Calculated properties

## orthorhombic Ba₂OSe (Pmmn), light: 405, lifetime: 1, gap: HSE06, bands: semilocal
a photovoltaic cell's simulation (drift-diffusion, with HSE06's gap and AMSET on r²SCAN's bands) results
laser power converter efficiency at a wavelength of 405 nm: 47.1 %
open-circuit photovoltage under laser excitation at 405 nm: 2.33 V
J_sc/P_in (405 nm laser): 283 mA/W
FF (laser, λ = 405 nm): 71 %

## triclinic SbI₂Cl (P1̄), light: 405, lifetime: 1, gap: HSE06, bands: semilocal
a photovoltaic cell's simulation (drift-diffusion, with HSE06's gap and AMSET on r²SCAN's bands) results
laser power converter efficiency at a wavelength of 405 nm: 46.5 %
open-circuit photovoltage under laser excitation at 405 nm: 2.43 V
J_sc/P_in (405 nm laser): 263 mA/W
FF (laser, λ = 405 nm): 73 %

## orthorhombic Zn₂SeS (Pna2₁), light: 405, lifetime: 1, gap: HSE06, bands: semilocal
a photovoltaic cell's simulation (drift-diffusion, with HSE06's gap and AMSET on r²SCAN's bands) results
laser power converter efficiency at a wavelength of 405 nm: 66.9 %
open-circuit photovoltage under laser excitation at 405 nm: 2.44 V
J_sc/P_in (405 nm laser): 319 mA/W
FF (laser, λ = 405 nm): 86 %